DFT results

Task: estimate the r²SCAN result for a Zn atom (neighbours O at 1.92, 1.94 and 2.14 Å; H at 1.62 Å; nearest metal Zn at 2.66 Å; 1.62 Å from the defect) at interstitial H (charge -1; as H on metal; nearest metals Zn at 1.6 Å, Zn at 1.9 Å, Zn at 2.1 Å, Zn at 3.0 Å and Zn at 3.1 Å) in amorphous In-Zn oxide (In:Zn = 1:5) (remark: not checked against measurements; a learned potential made the glass; usually not the lowest form at this charge; without the cell's charged background, about 0.2 eV higher per unit of positive charge; with the core hole its sign may differ).
Answer: initial-state Zn 1s binding-energy shift (relative to its element's mean in the defect-free film) 0.56 eV and initial-state Zn 1s binding-energy shift (relative to the same atom without the defect) -0.01 eV

Q: What does r2SCAN on HSE06 geometries give for Y replacing Hf complexed with F replacing O in polar orthorhombic HfO2 in Pca21 (charge -1, spin 1/2, on the O site with 3 Hf at a mean 2.10 Å, about C1 symmetry, nucleus: Hf with 7 O at 2.06 to 2.25 Å, 3.15 Å from the atom with the most spin) (remark: hardly checked against measurements for such a metal; this charge is never the stable one; the electron may be partly the host's own; the orbital term is left out, and may be large; the isotropic part lacks core polarization)?
A: The isotropic ¹⁷⁷Hf hyperfine coupling a is -7.01 MHz and the axial ¹⁷⁷Hf hyperfine coupling b (A∥ = a + 2b) is 7.40 MHz.

Q: What does DD-PBE0 on HSE06 geometries give for Ti replacing In complexed with N replacing O in bixbyite In2O3 in Ia-3 (charge +3, spin 1/2, on the In site with 6 O at a mean 2.19 Å, about C1 symmetry, nucleus: In with 5 O at 2.12 to 2.17 Å and 1 N at 2.52 Å, 2.52 Å from the atom with the most spin)?
A: The quadrupole coupling eQVzz/h of ¹¹⁵In is 189 MHz and the net spin on the atom (in its Voronoi cell) is 0.011 electrons.

Task: estimate the r2SCAN+rVV10 result for the reaction SiCl3* → SiCl2* + Cl* (further dissociation; following Si2Cl6 → SiCl3* + SiCl3*; the grafted Si is bonded to one Si of the surface; SiCl3 = trichlorosilyl) on Si(100)-p(2×2) with tilted dimers and no adsorbates (1.18 nm² surface cell).
Answer: zero-point correction to the activation barrier -0.03 eV and zero-point correction to the reaction energy 0.00 eV

Q: What does rev-vdW-DF2 give for CHCHNH2(ads) on Ni2Al3(10-11) with Al termination (remark: this method missed its lab check)?
A: The formation energy (against CH4(g), NH3(g) and H2(g)) is 1.10 eV.

Q: What does HSE06 give for an O monovacancy complexed with Li replacing Ga in β-Ga2O3 (charge +1, spin 1/2, on the Ga site with 4 O at a mean 1.84 Å and the O site with 3 Ga at a mean 1.91 Å, about C1 symmetry, nucleus: Ga with 4 O at 1.83 to 1.86 Å, 3.34 Å from the atom with the most spin) (remark: the isotropic part lacks core polarization)?
A: The isotropic ⁶⁹Ga hyperfine coupling a is -16.6 MHz and the axial ⁶⁹Ga hyperfine coupling b (A∥ = a + 2b) is 0.47 MHz.

Task: estimate the PBEsol on HSE06 geometries result for H in an interstitial position complexed with O replacing N in h-BN in P63/mmc (at the measured lattice, charge +1, spin 1/2, about Cs symmetry, nucleus: B with 3 N at 1.44 to 1.46 Å, 2.98 Å from the atom with the most spin, mean of 2 alike).
Answer: isotropic ¹¹B hyperfine coupling a -3.75 MHz, axial ¹¹B hyperfine coupling b (A∥ = a + 2b) 0.77 MHz, quadrupole coupling eQVzz/h of ¹¹B 3.36 MHz and net spin on the atom (in its Voronoi cell) 0.006 electrons

Task: estimate the r2SCAN+rVV10 on rescaled rev-vdW-DF2 geometries result for a single Rh_Ni substitutional defect in the first atomic layer of ferromagnetic Ni(100) (remark: the same calculation in rev-vdW-DF2 missed its lab check on pure metals).
Answer: substitution energy (Rh taken from solid Rh, Ni returned to ferromagnetic solid Ni) -0.07 eV and segregation energy (from the like site 5.2 Å deep, negative if this site is favored) -0.14 eV

Q: What does ωB97M-V/SMD//B3LYP-D4 give for aqueous-phase Si–P bond scission in the cluster model SiF3–PH2 of P-doped Si, etchant HF2⁻ (associative pathway, 3 additional explicit waters, etchant concentration 1 mol/L) (remark: this method missed its lab check; no saddle was found, so a constrained structure stands in for it; in ωB97M-V/SMD it lies below a neighboring minimum, so is no barrier from that side)?
A: The Gibbs energy of the first transition state relative to the separated reactants (Si-F forms, 25 °C) is 29.7 kJ/mol.

Task: estimate the RPBE//r2SCAN+rVV10 result for the reaction N-H* + YCp3 → N-Y(C5H5)2* + CpH (first ligand exchange) on β-Si3N4(0001) functionalized with 6.0 NH2 and 6.0 NH per square nanometer (1.50 nm² supercell) (remark: not checked against measurements).
Answer: adsorption energy before reaction (negative if bound) 0.84 eV, reaction energy (from the separated reactants to the separated products) 1.18 eV, reaction energy (from the separated reactants to the separated products, at the best site found) 1.07 eV, reaction energy (from the separated reactants to the adsorbed products, before desorption) 1.60 eV and desorption energy of the gaseous product -0.42 eV

Q: What does r²SCAN give for a germanium divacancy in zinc-blende Si0.5Ge0.5 (ordered alloy, total magnetic moment 1 μB for q = -1 and 0 μB for q = -2) (remark: the same atoms are lower as another defect; from an extrapolated curve; such barriers missed their lab check, and real ones can be far lower)?
A: The classical capture barrier from the configuration-coordinate curves (electron capture at charge -1) is 0.03 eV.

Q: What does r²SCAN give for C on P's site at the P core of the Lomer edge dislocation in GaP in F-43m (Burgers vector 1/2⟨110⟩, line along ⟨110⟩, glide plane (001), core structure: 5/7 ring, one defect per 15.4 Å of line) (remark: the crystal between the cell's cores is strongly sheared)?
A: The distance from C to its nearest atom (in the bulk, charge -1) is 2.03 Å and the Löwdin charge of C (in the bulk, charge -1) is -0.76 e.

Q: What does r2SCAN+rVV10 give for tin-doped ZrO2, monoclinic P21/c polymorph, 6.25% cation-site doping (Zr30Sn2O64 SQS supercell, one configuration, matched to the polar phase's (111) plane at -2% biaxial strain, own lowest-energy orientation) (remark: the monoclinic phase is strongly distorted)?
A: The mean Bader charge of Sn is 2.60 e, the mean Bader charge of Zr is 2.69 e and the mean Bader charge of O is -1.34 e.

Task: estimate the r2SCAN+rVV10//rev-vdW-DF2 result for the loss of one H atom from adsorbed CH3CH2I to the Mo(110) surface, leaving CH3CHI* and H*, at a CO precoverage of 10.7 per nm² (surface cell area 1.12 nm²) (remark: the same calculation in rev-vdW-DF2 missed its lab check on clean surfaces' barriers; the layer rearranges into a higher form than its reference, and a lower one may exist; an adsorbed state may be short-lived).
Answer: reverse activation barrier from the separately adsorbed products 0.72 eV

Task: estimate the PBEsol on HSE06 geometries result for Ag on Si's site in 4H-SiC in P63mc (4H polytype, charge 0, spin 3/2, on the hexagonal site of Si, about C3v symmetry, nucleus: Si with 4 C at 1.88 to 1.89 Å, 6.18 Å from the atom with the most spin, mean of 3 alike) (remark: the isotropic part lacks core polarization).
Answer: isotropic ²⁹Si hyperfine coupling a -0.75 MHz and axial ²⁹Si hyperfine coupling b (A∥ = a + 2b) -0.32 MHz

Q: What does rev-vdW-DF2 give for a 2-atom Bi cluster on bare GaAs(110) (unreacted with the surface) (remark: the same calculation in r2SCAN+rVV10 missed its lab check)?
A: The energy of the heaped or upright form less the flat-lying form is 1.07 eV.

Q: What does r2SCAN+rVV10 give for a shorted capacitor of polar (Pca21) Hf0.5Zr0.5O2 (001) between Ti-ended TiN(111) electrodes (8 cation planes thick, ordered alloy, rock-salt TiN strained to fit the film, abrupt single-domain model, polarization counted from cubic fluorite, with Pt in place of the metal of the electrode's first plane at its top interface, polarized toward the top interface, planes counted from the interface that the polarization points away from) (remark: not checked against measurements; an electrode reconstructed)?
A: The density of states at the Fermi level in cation plane 7 is 0.00092 per eV per cation and the density of states at the Fermi level in cation plane 8 is 0.018 per eV per cation.

Q: What does rev-vdW-DF2 give for the cyclic adsorbate cyclo[C(CHO)CHCHCHCH] on a Rh(100) slab?
A: The shortest bond from adsorbate O to surface Rh is 2.07 Å, the shortest bond from adsorbate C to surface Rh is 2.11 Å, the O-C bond length within the adsorbate is 1.32 Å and the longest C-C bond length within the adsorbate is 1.48 Å.

Q: What does r²SCAN give for Hf solute at a Σ17 [001](410) symmetric tilt GB in fcc Cu (0.79 nm² per solute atom) (remark: not checked against measurements)?
A: The free-surface segregation energy from a substitutional site in bulk Cu (negative if bound) (solute left where the cleavage finds it) is -0.18 eV.

Task: estimate the ωB97M-V//ωB97X-D3(BJ) result for the gas-phase ligand exchange Hf(C2H5)F3 + Zn(C2H5)2 → Hf(C2H5)2F2 + Zn(C2H5)F (remark: not checked against measurements).
Answer: reaction enthalpy at 298 K 112.2 kJ/mol, Gibbs energy of reaction at 100 °C and 1 bar 112.5 kJ/mol, Gibbs energy of reaction at 200 °C and 1 bar 112.6 kJ/mol, Gibbs energy of reaction at 300 °C and 1 bar 112.7 kJ/mol and Gibbs energy of reaction at 400 °C and 1 bar 112.8 kJ/mol

Task: estimate the HSE06 on r2SCAN+rVV10 geometries result for polar orthorhombic (Pca21) Hf0.5Zr0.5O2 with Ba on 6.25% of the cation sites and compensating vacancies on 3.12% of the O sites ((111) film, +2% biaxial strain, Hf15Zr15Ba2O62 SQS cell, homogeneous polarization switching via Pbcm with O crossing the cation planes) (remark: the polar phase is strongly distorted).
Answer: calculated band gap (at the transition state) 5.0 eV

Q: What does LDA give for Sr/Ti co-substituted wurtzite GaN with cation-site fractions of 25% Sr and 25% Ti (cell and ions relaxed to zero stress, single Ga24Sr12Ti12N48 SQS cell) (remark: not checked against measurements)?
A: The static permittivity perpendicular to c (at fixed strain) is 13.59 and the static permittivity along c (at fixed strain) is 15.91.

Q: What does HSE06 give for the Si-for-C substitution in the near-interface region of the SiO2/4H-SiC(1-100) stack (4-fold Si-coordinated site in 4H-SiC, 1.9 Å away from interface 1) (remark: one site in one model; one charge is only metastable; this method missed its lab check)?
A: The vertical level above valence band of 4H-SiC (charge +2 to +1) is 0.01 eV, the relaxation energy after the vertical transition (charge +2 to +1) is 0.46 eV and the mass-weighted displacement ΔQ between the charge states (+2/+1) is 1.1 amu^½ Å.

Task: estimate the RPBE result for an ordered alloy with Pd on 1 of 16 Ru sites in Ru in P63/mmc (charge-neutral Ru15Pd cell with P-6m2 symmetry, under [0001] uniaxial tensile stress, remaining stresses zero).
Answer: true tensile stress (at 12.5% tensile strain) 32.0 GPa, true tensile stress (at 15% tensile strain) 31.7 GPa and true tensile stress (at 17.5% tensile strain) 31.0 GPa